{"compound": "B2 BaO", "measured": "BaO (phase not stated): electron mass 0.86 m_e (500 to 700 K, polaron, Hall mobility)", "method": "r2SCAN meta-GGA", "mean electron mass [electron masses]": 0.47}